DFT results

When a neutral tellurium monovacancy (V_Te) in monoclinic Mg2TeO5 (C2/c, No. 15) (simulation box of 48 atoms) is calculated with HSE06, the mean outward displacement of first-shell atoms from the defect site is 0.153 angstrom and the max. displacement of host atoms is 0.520 angstrom. We ran PBEsol on substitutional lead on the indium site (Pb_In) in hexagonal Ni3In (1 of 6 replaced) and found that its mean density of states in a window of roughly ±0.4 eV centred on EF is 1.184 states/eV per atom, its spin polarisation near the Fermi level is -12.26 % and its largest atomic spin magnetic moment is 0.129 μB. We ran PBEsol on IrBi2 (C2/m) and found that its mean density of states in a window of roughly ±0.2 eV centred on EF is 0.505 states/eV per atom. We ran r²SCAN on the (111) surface of YbAl3 (Pm-3m) (9.7 Å film) (remark: doubtful) and found that its surface formation energy is 1.4 J/m^2. We ran HSE06 on substitutional aluminum on the magnesium site (Al_Mg) in cubic Mg6SiO8 (Fm-3m, No. 225) (1 of 12 replaced) and found that its theoretical maximum gap around the Fermi energy is 6.123 eV and its theoretical gap between the highest occupied and lowest unoccupied levels is 0.000 eV. In experiments on BeF2 (phase not stated), the formation enthalpy is -1026.8 kJ/mol (298 K). When alpha-cristobalite BeF2 (P41212) is calculated with HSE06, the formation enthalpy is -3.4 eV atom⁻¹. We ran SCAN on the (100) surface of LiAuS2 (C2/m) (6.7 Å film) (remark: doubtful: it includes the strain energy of another functional's geometry) and found that its surface formation energy is 0.2 J/m^2. When the (110) surface of Pt2NiAg (P4/mmm) (3.9 Å film) is calculated with r²SCAN (remark: doubtful: it includes the strain energy of another functional's geometry), the surface formation energy is 1.9 J/m^2. We ran r²SCAN on neutral antisite manganese on the titanium sublattice (Mn_Ti) in tetragonal Ti2NbMn3 intermetallic (P4/mmm, No. 123) (24-atom supercell, referenced to the pure elements) (remark: doubtful) and found that its formation energy is 1.1 eV. We ran r²SCAN on tetragonal Ti2Nb5Mo intermetallic (I4/mmm, No. 139) and found that its unit-cell edge length a is 4.614 angstrom and its unit-cell parameter c is 13.09 angstrom. When neutral hydrogen at an interstitial site (H_i) in orthorhombic zirconium boride (Zr3B4) (Immm, No. 71) (35-atom supercell, B-rich conditions) is calculated with PET-OMAD-S (machine-learned potential), the formation energy is -0.6 eV. When tetragonal Pd20Zn3Cd intermetallic (I4/mmm, No. 139) is calculated with r²SCAN, the mass per unit volume is 11.30 g/cm^3, the mean NN distance is 2.703 angstrom, the unit-cell edge length a is 5.627 angstrom, the unit-cell parameter c is 22.62 angstrom, the average distance from Zn to its 12 nearest neighbors is 2.710 angstrom and the average distance from Cd to its 12 nearest neighbors is 2.736 angstrom. When substitutional lead on the niobium site (Pb_Nb) in orthorhombic barium niobium oxide (BaNb2O6) (Pbam, No. 55) (1 of 8 replaced) is calculated with r²SCAN, the unit-cell edge length a is 6.155 angstrom, the lattice constant b is 10.53 angstrom, the unit-cell parameter c is 3.935 angstrom, the average nearest-neighbor distance at the 6-coordinate dopant site is 2.153 angstrom and the relative variation of the volume per atom is 1.966 %. When orthorhombic In4Al3As4Sb3 (Imm2, No. 44) is calculated with r²SCAN, the unit-cell edge length a is 4.325 angstrom, the lattice constant b is 4.340 angstrom and the unit-cell parameter c is 42.87 angstrom. When the (110) surface of tetragonal Ag2CuAl intermetallic (P4mm, No. 99) (film 6.4 angstroms in thickness) is calculated with PBEsol, the mean density of states in a window of roughly ±0.2 eV centred on EF is 0.364 states/eV per atom. When substitutional antimony on the selenium site (Sb_Se) (site 3 of 3) in monoclinic Sr4SSe3 (P2/c, No. 13) (1 of 12 replaced) is calculated with r²SCAN+D4, the net spin magnetization integrated over the cell is 1 μB and the largest atomic spin magnetic moment is 0.529 μB.